Simulation summary

| Formula | System | Theory | Remark | Result |
|---|---|---|---|---|
| clean Cu(111) | Ru atom (bonded to 5 C, and to 2 Cu of the surface) of intact adsorbed tricarbonyl(1,3-cyclohexadiene)ruthenium, coverage 1.14 × 10¹⁴ cm⁻² | PBEsol ΔSCF on r²SCAN+rVV10 geometries | its lab check passed, but had no case like this; partly dissociated, with a bond stretched by over 18%; its calibration, in a metal, may not carry over; at best metastable, as a reacted form is lower; less sure for a transition metal in a compound | BE(Ru 3d5/2) relative to the Fermi edge with single-line experimental calibration 280.25 eV |
| Ru(0001), with a quarter layer of O in hcp hollows (2×2) | surface Ru atom (bonded to O and 9 Ru, and to Br of the adsorbate; 1.1 Å below the adsorbate-free surface's top heavy atom; one of 3 alike) beside reacted TiBr4 (split into Br3Ti (on O and Ru) and Br (on Ru)), coverage 0.99 per nm² | r²SCAN ΔSCF on r²SCAN+rVV10 geometries | its lab check passed, but had no case like this; other products may be lower | BE(Ru 3d5/2) relative to the Fermi edge with single-line experimental calibration 280.19 eV; EB(Ru 3d5/2) − EB(substrate Ru 3d5/2) 0.19 eV; ΔBE_initial(Ru 3d5/2) vs. substrate peak 0.24 eV; core-hole screening contribution to the Ru 3d5/2 BE shift relative to the substrate signal -0.05 eV |
| F/a-HfO₂ at 6.7 F atoms nm⁻² | Ru atom (bonded to 10 C, and to Hf of the surface) of intact adsorbed RuCp2, coverage 0.84 × 10¹⁴ cm⁻² | PBEsol ΔSCF on r²SCAN+rVV10 geometries | its lab check passed, but had no case like this; one small patch, and a learned potential made the glass; the surface is metastable, as it has a lower form; its calibration, in a metal, may not carry over; less sure for a transition metal in a compound | Ru 3d5/2 BE (vs. E_vac of the adsorbate-free surface, one-point calibration to experiment) 286.17 eV |